Computed values

r2SCAN gives missing O atom with N added, near the boundary of amorphous La2O3 on amorphous HfO2 (0.5 Å into the amorphous HfO2 from interface 1) (remark: one site in one model; a metastable level in HSE06; the same calculation in HSE06 missed its lab check) a trap energy ET − EV for the 0/-1 transition, with respect to the a-La2O3 valence band of 0.74 eV.
RPBE on rescaled PBEsol geometries gives a freestanding 0.79-nm-thick (0001)-oriented thin film of cobalt metal in P6_3/mmc (4 atomic layers, with 9.6 H atoms/nm² adsorbed in an ordered layer on the top face) (remark: not checked against measurements) an adsorption energy per H atom relative to ½ H2 (negative = bound, no ZPE) of -0.33 eV.
PBEsol predicts that the band of the Si-O stretch of OH bonded to La and Si (mixed with the Si-O stretch of OH bonded to Si; one mode per cell) at the reacting site before the step La-O-H* + HfCl4 → La-O-HfCl3* + HCl (earlier: LaCp3 binds at O-H and loses Cp as CpH, then H2O replaces the grafted group's Cp with OH, releasing CpH (twice)) on α-cristobalite SiO2(101) surface with 4.9 single silanol groups per nm² (1.6 nm² cell) (remark: not checked against measurements; other bonds also changed, which the equation doesn't show; rough, from few k-points) has an in-plane infrared intensity Ix + Iy per cell of 150 km/mol.
RPBE//rev-vdW-DF2 predicts that the reaction IrCp(CO)2* → Ir(cyclo[CCHCHCHCH])(CO)2* + H* on Ir(111) precovered with 5.6 NH per nm² (1.61 nm² cell) (remark: the layer has a lower arrangement that the search missed; counts from the reactant's rearranged layer; the top may be too high, as its layer is in a higher form than the reactant's; the search may have missed a lower arrangement of the layer; it binds differently on the clean surface) has a transition-state energy relative to that on the clean surface, both referenced to the gas phase of 1.92 eV.
HISS predicts that a-In-Si-Zn-O (In:Si:Zn = 3:1:2) containing an H_i defect (145-atom sample no. 1, Fermi level at the conduction band minimum, against ½H2) (remark: a learned potential made the glass; not checked against measurements; includes a lasting rearrangement of the glass) has a formation energy at the energetically preferred site for a hydroxyl beside a pair of trapped electrons, net charge -1 of 0.09 eV.
rev-vdW-DF2 on r²SCAN+rVV10 geometries predicts that one N atom on free-standing graphene with a divacancy rebuilt as three pentagons and three heptagons (remark: r2SCAN+rVV10 missed the one such barrier measured; bonds of the sheet break open; partly strain, at r2SCAN+rVV10's lattice constant) has an energy at the permeation saddle point (free-atom limit taken as zero) of -3.67 eV, an energy of the penetration transition state referenced to ½ N2 of 1.45 eV and a saddle-point energy for passage through the sheet, relative to the pristine-sheet adatom of -2.88 eV.
PBEsol on HSE06 geometries gives Sc on Si's site next to interstitial C in 4H-SiC in P63mc (4H polytype, charge -2, spin 1/2, on the quasi-cubic site of Si, about Cs symmetry, nucleus: Si with 4 C at 1.73 to 1.88 Å, 1.73 Å from the atom with the most spin, mean of 2 alike) (remark: the isotropic part lacks core polarization) a ²⁹Si isotropic hf coupling (Axx + Ayy + Azz)/3 of 9.10 MHz and a silicon-29 dipolar hyperfine coupling constant (A∥ − A_iso)/2 of -1.05 MHz.
TASK gives interstitial H at the interfaces of Si3N4 on both polar surfaces of GaN (2.5 Å into the GaN from interface 2, the N face, (000-1), of GaN against Si3N4, bonded to 1 N at charge +1, bonded to 2 Ga at charge -1) (remark: one site in one model; the H stays a proton, with its electrons on the stack's own atoms; the same calculation in HSE06 missed its lab check) a spacing of the (q/q−1) and (q+1/q) charge transition levels, U_eff = ε(q/q−1) − ε(q+1/q), at q = 0 of -1.03 eV.